First-principles data

formula; system; method; remark; binding energy of the W 4f7/2 photoemission line (zero at the Fermi level, calibrated using one measured line) [eV]; W 4f7/2 BE shift from the substrate signal [eV]
bare W(110) surface; "surface W atom (bonded to H and 10 W; level with the adsorbate-free surface's top heavy atom; one of 2 alike) beside the adsorbed product of the step Et* → CH2=CH2* + H* (earlier: Et is adsorbed alone), areal coverage of 0.88 per square nanometer"; RPBE ΔSCF on r2SCAN+rVV10 geometries; "its lab check passed, but had no case like this; the product may have lower forms"; 31.19; -0.20